Computed values

Q: What does r2SCAN+rVV10 give for a surface Ti atom (bonded to H and 7 Si, and to Si of the adsorbate; 0.1 Å above the adsorbate-free surface's top heavy atom) beside intact adsorbed SiH4 on bare, unpassivated (001) surface of the C54 polymorph of TiSi2 (adsorbed at a surface density of 0.64 × 10¹⁴ per cm²) (remark: the thin slab distorts; the surface is metastable, as it has a lower form)?
A: The titanium–hydrogen bond length is 1.85 Å, the minimum Ti–Si bond length is 2.59 Å, the longest Ti–Si bond length is 2.95 Å and the surface–adsorbate Ti–Si bond length is 2.65 Å.